Simulation summary

We ran optB88-vdW//rev-vdW-DF2 on CH3C(O)2CHC(CH3)O* → CH3C(CH)O* + CH3C(O)O* on Mo(321) (remark: the same calculation in rev-vdW-DF2 missed its lab check) and found that its forward activation barrier from the adsorbed reactant is 0.58 eV.